DFT results

chalcopyrite CuInS2 (space group I-42d) by PET-OMAD-S (machine-learned potential) -> modulus of rigidity (Hill average) 22.35 GPa, Young's modulus (Voigt–Reuss–Hill average) 60.80 GPa, elastic stiffness coefficient c11 87.87 GPa, elastic stiffness coefficient c12 63.50 GPa, elastic stiffness coefficient c13 65.07 GPa, elastic stiffness coefficient c33 89.68 GPa
LaNaOS (space group P4/nmm, No. 129) by BEEF-vdW -> modulus of rigidity (Hill average) 27.10 GPa, Young's modulus (Voigt–Reuss–Hill average) 70.34 GPa, elastic stiffness coefficient c11 122.9 GPa, elastic stiffness coefficient c12 28.13 GPa, elastic stiffness coefficient c13 33.22 GPa